Crystal & Case & Method & Remark & Result \\
\hline
O vacancy plus N close to the interface between monoclinic-phase HfO$_2$(001) and amorphous SiO$_2$ & a-SiO$_2$ side of interface 1, d = 0.6 Å & HISS & one site in one model; the defect moves or rebonds away from this site; includes a wider rearrangement of the stack; not checked against measurements & passivation reaction energy (negative if exothermic) exchanging atoms with N2 molecules (Fermi level at mid-gap of monoclinic HfO2) 2.47 eV; passivation reaction energy (negative if exothermic) from NH3, releasing 3/2 H2 (Fermi level at mid-gap of monoclinic HfO2) 3.70 eV \\
oxygen vacancy with incorporated nitrogen near the interface between amorphous ZrO$_2$ and the amorphous SiO$_2$ beneath it & a-ZrO$_2$ side of interface 1, d = 1.2 Å & HSE06 & one site in one model; the defect moves or rebonds away from this site; a lower structure may be missing; not checked against measurements & passivation reaction energy (negative if exothermic) exchanging atoms with N2 molecules (Fermi level at mid-gap of amorphous ZrO2) 2.43 eV; passivation reaction energy (negative if exothermic) from NH3, releasing 3/2 H2 (Fermi level at mid-gap of amorphous ZrO2) 3.54 eV \\
regular Si-Si bond with an added N atom near the SiO$_2$/Si(001) interface & a-SiO$_2$ side of interface 2, d = 0.2 Å & r²SCAN & one site in one model; not checked against measurements & passivation reaction energy (negative if exothermic) exchanging atoms with N2 molecules (Fermi level at mid-gap of Si) -0.34 eV; passivation reaction energy (negative if exothermic) from NH3, releasing 3/2 H2 (Fermi level at mid-gap of Si) 0.65 eV \\
an O vacancy with added N near the interface of Al2O3 on As-terminated In0.5Ga0.5As(001) & 1.0 Å into the amorphous Al2O3 from interface 1, the upper As-terminated (001) face of In0.5Ga0.5As against Al2O3 & r²SCAN & one site in one model; includes a wider rearrangement of the stack; not checked against measurements & passivation reaction energy (negative if exothermic) exchanging atoms with N2 molecules (Fermi level at mid-gap of In0.5Ga0.5As) -1.28 eV; passivation reaction energy (negative if exothermic) from NH3, releasing 3/2 H2 (Fermi level at mid-gap of In0.5Ga0.5As) -0.29 eV \\